First-principles data

At the r2SCAN+rVV10//rev-vdW-DF2 level, the bond scission of adsorbed CH2NCHCH that gives CHCHN* and CH2* on the Al-terminated (10-11) surface of Ni2Al3 (remark: not checked against measurements) shows a ΔE_rxn (species adsorbed separately) of -0.99 eV.
At the RPBE//rev-vdW-DF2 level, SiCH3* dissociating to CH3* + Si* on Al/Cu-terminated θ-CuAl2(101) (remark: not checked against measurements) shows a ΔE_rxn (species adsorbed separately) of 0.20 eV.
According to RPBE//r2SCAN+rVV10, the reaction BH2* → BH* + H* (decomposition of an adsorbed fragment; the group's H moves to a surface Si atom that is three or more bonds from its site, and its B atom bonds to a surface Si atom that is two bonds from its site) at the two atoms of one dimer (Si-BH2 and Si-H) on otherwise uncovered Si0.5Ge0.5(001)-2×1, commensurate with the silicon lattice at −2.0% strain (2.36 nm² cell) (remark: not checked against measurements; a state with two lone dangling bonds may have a lower, spin-polarized form; one random arrangement of the alloy; the surface rearranged as it relaxed) has an energy change of the reaction of -0.07 eV.
At the r2SCAN+rVV10//rev-vdW-DF2 level, the reaction SiH3CH3* → SiH2CH3* + H* on Si-terminated IrSi(011) (axes b < a < c) precovered with 2.5 CH2CHCH2 per nm² (1.57 nm² cell) (remark: not checked against measurements) shows a ΔE_rxn (species adsorbed separately) of -2.35 eV.
At the RPBE//rev-vdW-DF2 level, the reaction Mo(CO)6* → Mo(CO)5* + CO* on Mo/Si-terminated tetragonal MoSi2(110) (remark: this method puts whole depositions too far uphill; a pose with a barely broken bond is lower) shows a ΔE_rxn (species adsorbed separately) of -2.19 eV.
According to RPBE//rev-vdW-DF2, the reaction AlH(CH3)2Cl* → Al(CH3)2Cl* + H* on Al-terminated NiAl(100) (remark: this method puts whole depositions too far uphill; a bond is so stretched that an adsorbate may be little more than its pieces) has a ΔE_rxn (species adsorbed separately) of -0.15 eV.
At the r2SCAN+rVV10 level, the reaction Co(C5H5)(CO)* → Co(C5H5)* + CO* (further dissociation; following CoCp(CO)2 → Co(C5H5)(CO)* + CO*; the grafted Co is bonded to four Ta of the surface) on Ta(110) surface, no adsorbates or surface termination groups (1.23 nm² cell) (remark: not checked against measurements) shows an energy change of the reaction of -0.13 eV.
According to HSE06-D3(BJ)//r2SCAN+rVV10, the etch step (*O)2SiF2 + HCl(g) → (*O)SiClF2 + *OH (HCl breaking the Si-O back bond; once the site has reacted with 1 HF) on α-cristobalite SiO2(101) at 4.9 NH2/nm² (1.63 nm² cell) (remark: not checked against measurements; the surface is metastable, as it has a lower form) has a reaction energy from separated reactants to product of 0.53 eV and a reaction energy ΔE at the best site identified (product minus isolated reactants) of 0.02 eV.